Task: estimate the DFT (r2SCAN) result for Cs3RbAu2P2 (Pm) (remark: doubtful).
Answer: mean high-frequency relative permittivity 6.180 and orientationally averaged refractive index in the long-wavelength limit 2.486

Q: What does AK13 give for Al2CS (P-4m2, no. 115)?
A: The mean high-frequency relative permittivity is 5.955 and the orientationally averaged refractive index in the long-wavelength limit is 2.440.